InAl3As4 (space group P-43m), Re on Al's site, an ordered alloy | r2SCAN (remark: the spin is unsure) | local moment on the Re atom (charge -1, in its PAW sphere): 0.56 μB
reaction Ni(iPr-dad)2(g) + 2 SiH2Cl2(g) → NiSi2(s) + 2 iPr-dad(g) + 4 HCl(g), iPr-dad: 1,4-diisopropyl-1,4-diazabutadiene | optB88-vdW//rev-vdW-DF2 (remark: this method missed its lab check, putting depositions too far uphill) | electronic reaction energy: 3.13 eV | reaction free energy with each gas at 1 bar (200 °C): 0.82 eV | reaction free energy with each gas at 1 bar (300 °C): 0.37 eV | reaction free energy with each gas at 1 bar (400 °C): -0.08 eV
ferroelectric orthorhombic (Pca2_1) Hf0.5Zr0.5O2(111) sandwiched between short-circuited Ir(111) electrodes, 6 cation planes thick, ordered alloy, fcc Ir strained to fit the film, abrupt single-domain model, polarization counted from cubic fluorite, with 1/2 H added for each outermost cation at its top interface, polarized away from the top interface, at the interface that the polarization points away from | r2SCAN+rVV10 (remark: not checked against measurements) | greatest height of the film's O beyond its outermost cations: 1.12 Å
α-PbO2-structured TiO2 with 1 Ti replaced by In and 1 O replaced by Cl in a cell of 16 formula units, stress-free, lowest-energy arrangement identified | HSE06 on r2SCAN+rVV10 geometries (remark: the same calculation in r2SCAN+rVV10 missed its lab check; the rutile cell can't hold a distortion that may lower it; these methods wrongly put other TiO2 phases below rutile; the α-PbO2-type cell's phonons weren't tested) | energy relative to the rutile phase: 13.7 meV per formula unit
cubic yttrium oxide (space group Ia-3), Ni_Y, on Y bonded to 6 O at 2.28 Å on average, magnetization 2 μB per cell at charge -1 and 1 μB per cell at charge -2, not the lowest-energy form at charge -2 | HSE06 (remark: a real capture probably passes through an excited state; one vibration describes it poorly; from an extrapolated curve; such barriers missed their lab check, and real ones can be far lower) | Marcus capture barrier (electron capture at charge -1): 0.12 eV
a-Si2N2O terminated by NH2 (1.7 nm⁻²), OH (3.4 nm⁻²) and NH (3.4 nm⁻²), surface N atom (bonded to 2 H and Si, and to C of the adsorbate; donating an H bond to N; 0.5 Å below the adsorbate-free surface's top heavy atom) beside intact adsorbed hexafluoroacetylacetone (enol), surface coverage 0.85 nm⁻² | PBEsol ΔSCF on r2SCAN+rVV10 geometries (remark: its lab check passed, but had no case like this; one small patch, and a learned potential made the glass; the surface is metastable, as it has a lower form; at best metastable, as a reacted form is lower) | core-level N 1s binding energy (from the vacuum level of the adsorbate-free surface, calibrated to one measured line): 405.59 eV | core-level N 1s binding-energy shift (relative to the substrate's own line): 3.30 eV
amorphous phase of In-Ga-Zn-O with 5:1:3 cation stoichiometry, Zn atom (bonded to 5 O at 1.98 to 2.10 Å), pristine structure from quench run 6 | r2SCAN (remark: such values missed their lab check; a learned potential made the glass; the sign means little, as η is near 1) | quadrupole coupling C_Q of ⁶⁷Zn: -12.1 MHz | field-gradient asymmetry η: 0.96
rearranged fluorinated m-HfO2(-111) with surface F, after HF adsorption to a coverage of 4.6 nm⁻², removal of one surface atom as H2O(g), 1.31 nm² slab cell | HSE06//r2SCAN+rVV10 (remark: not checked against measurements; a rebuilt layer, which a real surface needn't reach; an upper bound) | removal energy (at the easiest site found, with any ligands taken from the surface): 0.93 eV
amorphous InGaZnO4 (cooled at 270 K/ps), O atom (neighbours Ga at 1.87 Å (which has 5 O), Zn at 1.90 Å (4 O), In at 2.05 Å (6 O)), defect-free, quenched sample 5, rearranged to a lower form, 1 eV broadening, energy scale calibrated to ZnO's measured peak | r2SCAN with a full core hole (remark: such values missed their lab check; a learned potential made the glass) | onset of the O K-edge absorption (where the cross-section reaches 0.25 Mb): 532.50 eV | centroid of the O K-edge absorption (over 528 to 548 eV): 538.67 eV | peak energy of the O K-edge absorption (1st of 3 peaks): 534.5 eV | peak energy of the O K-edge absorption (2nd of 3 peaks): 538.3 eV | peak energy of the O K-edge absorption (3rd of 3 peaks): 541.4 eV
the second transition state in the aqueous oxidation of the Ge-Si bond of GeH(SiH3)(OH)-SiH3 (a cluster model of SiGe) by peracetic acid with HF, 3 further explicit waters, etchant at 1 mol/L, its parts already together, multistep oxidation; at this point: Ge-O forms, Ge-Si breaks, O-O breaks and 3 H transfers | B3LYP-D4/C-PCM | Ge-Si distance (bond to the leaving group): 2.482 Å | magnitude of the imaginary frequency: 467 cm-1 | Ge-O distance (forming bond): 2.680 Å | angle between the forming bond and the bond to the leaving group: 41 degrees
OH-terminated α-Al2O3(1-102) with terminal and bridging OH densities of 4.1 and 4.1 nm⁻², respectively, O atom (bonded to C, and to Al of the surface) of intact adsorbed acetylacetone (enol), surface coverage 0.82 nm⁻² | r2SCAN+rVV10 (remark: at best metastable, as a reacted form is lower) | bond length O-C: 1.26 Å | bond length O-Al (to the surface): 1.86 Å | height above the adsorbate-free surface's top heavy atom: 0.1 Å
amorphous phase of In-Ga-Zn-O with 5:1:6 cation stoichiometry, O atom (bonded to 4 In at 2.08 to 2.32 Å), pristine structure from quench run 6 | r2SCAN (remark: such values missed their lab check; a learned potential made the glass) | quadrupole coupling C_Q of ¹⁷O: 1.89 MHz | field-gradient asymmetry η: 0.36
monoclinic zirconia, F_O–Ti_Zr center, charge 0, spin 1/2, on the O site with 3 Zr at a mean 2.09 Å, about C1 symmetry, nucleus: Zr with 7 O at 2.07 to 2.26 Å, 3.41 Å from the atom with the most spin | HSE06 (remark: hardly checked against measurements for such a metal; the isotropic part is numerically unsure by about 3 MHz; the isotropic part lacks core polarization) | isotropic ⁹¹Zr hyperfine coupling a: -3.85 MHz
wurtzite-type CaO supercell (16 f.u.) with 8 Zn substituting for Ca, space group P1, single quasi-random configuration, relaxed stress-free cell | HSE06 on r2SCAN+rVV10 geometries (remark: not checked against measurements; the wurtzite cell's phonons weren't tested) | theoretical band gap: 3.67 eV
TiAl (titanium aluminide) (space group P4/mmm), L1₀, (001)[100] shear, other stresses relaxed | r2SCAN (remark: run without spin, though a magnetic state lies lower at the highest stress; past the first instability in r2SCAN) | true shear stress (at 21% shear strain): 18.0 GPa | true shear stress (at 22% shear strain): 18.0 GPa | true shear stress (at 22.8% shear strain): 17.9 GPa | true shear stress (at 23.6% shear strain): 17.6 GPa
Cu(111) (clean surface), surface Cu atom (bonded to 9 Cu, and to Si of the adsorbate; level with the adsorbate-free surface's top heavy atom; one of 2 alike) beside the adsorbed product of the step SiH2Cl* → SiH2* + Cl* (earlier: SiH2Cl2 dissociates at its bond to Cl), surface coverage 1.14 nm⁻² | PBEsol ΔSCF on r2SCAN+rVV10 geometries (remark: its lab check passed, but had no case like this; the product may have lower forms) | core-level Cu 2p3/2 binding energy (from the Fermi level, calibrated to one measured line): 932.99 eV | core-level Cu 2p3/2 binding-energy shift (relative to the substrate's own line): 0.18 eV
gaseous PH2(SH), name: (sulfanyl)phosphine | G0W0@ωB97X-D3(BJ)//ωB97X-D3(BJ) | binding energy of occupied level 1 (counted from the highest, with levels of like energy grouped): 10.0 eV | binding energy of occupied level 2 (counted from the highest, with levels of like energy grouped): 10.1 eV | binding energy of occupied level 3 (counted from the highest, with levels of like energy grouped): 13.1 eV | binding energy of occupied level 4 (counted from the highest, with levels of like energy grouped): 14.2 eV | binding energy of occupied level 5 (counted from the highest, with levels of like energy grouped): 14.4 eV | binding energy of occupied level 6 (counted from the highest, with levels of like energy grouped): 20.0 eV
glassy GeS2, reaction S-S + HCl → S-Cl + H-S of one molecule with one S-S bond, at one 2.06 Å bond picked as typical, with the attacked S bonded to 1 S and 1 Ge, and the leaving S to 1 S and 1 Ge at an angle of 95° to the bond, at the transition state | r2SCAN+rVV10 (remark: a learned potential made the glass; other bonds change too; the highest of 2 saddles) | imaginary wavenumber with the rest of the glass held still: 899 cm-1 | distance from the attacked S to the leaving S: 2.73 Å | distance from the attacked S to the molecule's Cl: 2.11 Å | distance from the molecule's Cl to the transferred H: 3.17 Å | distance from the leaving S to the transferred H: 1.84 Å
the reaction SiH3N(CH3)2* → SiH2N(CH3)2* + H* on Co/Si-terminated CoSi2(110) | r2SCAN+rVV10//rev-vdW-DF2 (remark: the same calculation in rev-vdW-DF2 missed its lab check; an adsorbed state has a lower form, perhaps behind a barrier; it probably has a faster way to split; DFT didn't follow the whole path) | activation barrier from the adsorbed reactant: 0.19 eV
gas-phase formation of Nb(NH2)3F2 and HF from Nb(NH2)2F3 and NH3 by protonolysis | collision-limit rate theory on ωB97M-V//ωB97X-D3(BJ) (remark: this method missed its lab check on rates; no saddle was found, and the real rate may be far lower; a second search found a slower path, over a saddle) | log10 of an upper bound on the rate constant in cm³ molecule⁻¹ s⁻¹ (100 °C, high-pressure limit): -22.2 | log10 of an upper bound on the rate constant in cm³ molecule⁻¹ s⁻¹ (200 °C, high-pressure limit): -19.5 | log10 of an upper bound on the rate constant in cm³ molecule⁻¹ s⁻¹ (300 °C, high-pressure limit): -17.7 | log10 of an upper bound on the rate constant in cm³ molecule⁻¹ s⁻¹ (400 °C, high-pressure limit): -16.4
zinc-blende-type ZnO alloyed with Sn, with cation-site fractions of 2.08% Sn and 2.08% compensating vacancies, stress-free, Zn46SnO48 SQS supercell, one configuration | r2SCAN+rVV10 (remark: the same calculation in HSE06 missed its lab check) | theoretical band gap (counting any defect levels): 0.87 eV
the gas-phase ligand exchange Ga(C2H5)F2 + Zn(C2H5)2 → Ga(C2H5)2F + Zn(C2H5)F | PBE0-D3(BJ)//ωB97X-D3(BJ) (remark: not checked against measurements) | reaction enthalpy at 298 K: -12.5 kJ/mol
FeCl2(10-14), reaction Fe* + 2 Cl* + pyridine(g) → Fe vacancy + FeCl2(py)(g) (py = pyridine) at a top Fe atom (originally bonded to 5 Cl), 1.50 nm² cell | r2SCAN+rVV10 (remark: not checked against measurements; includes a rearrangement of the surface; the vacancy's form may be peculiar to r2SCAN+rVV10) | overall reaction energy per atom removed: 0.92 eV
SiH3Cl(ads) → SiH2Cl(ads) + H(ads) on Si-terminated tetragonal MoSi2(112), C6H6-precovered at 1.8 nm⁻², slab cell with a surface area of 1.65 nm² | RPBE//rev-vdW-DF2 (remark: DFT didn't follow the whole path; the reactant is unbound in this method, so this means little) | activation barrier from the adsorbed reactant: 0.49 eV